Calculations on Pt$_6$CrTa (space group P$\bar{6}$m2) with MACE-MPA-0 (machine-learned potential) yield an atomic volume of 15.5 Å³ per atom.